{"formula": "Ta(C2H5)Br4 adsorbed on Al-terminated Al3Ta(110)", "xc": "rev-vdW-DF2", "shortest Ta(adsorbate)–Ta(surface) bond length [Å]": 3.06, "nearest surface Al distance from adsorbate Ta [Å]": 3.14, "nearest surface Al distance from adsorbate Br [Å]": 2.48, "longest Ta-Br bond length in the adsorbate [Å]": 2.69, "d(Ta–C) in the adsorbate [Å]": 2.33, "d(C–C) in the adsorbate [Å]": 1.53}
{"formula": "Ta(HN(CH3)2)(N(CH3)2)4N adsorbed on N-terminated ε-TaN(10-11)", "xc": "rev-vdW-DF2", "remark": "some starts fell apart, so it may be short-lived", "shortest Ta(adsorbate)–Ta(surface) bond length [Å]": 3.38, "nearest surface Ta distance from adsorbate C [Å]": 2.79, "nearest surface Ta distance from adsorbate N [Å]": 2.05, "longest Ta-N bond length in the adsorbate [Å]": 2.62, "longest C-N bond length in the adsorbate [Å]": 1.48}